Simulation summary

Crystal & System & Method & Length of the new Si-Si bond in the product [Å] & Length of the new Si-H bond in the product [Å] \\
\hline
Si(001)-(2×1)-H surface with the in-plane lattice strained −3.0% from its unstrained value & reaction Si2H6(g) + H* → SiH3* + SiH4(g) (exchange with a surface group; the molecule's Si atom gives one of its own H atoms to the leaving group, and takes the surface's) at a surface Si atom, 2.22 nm² surface cell & r²SCAN+rVV10 & 2.35 & 1.49 \\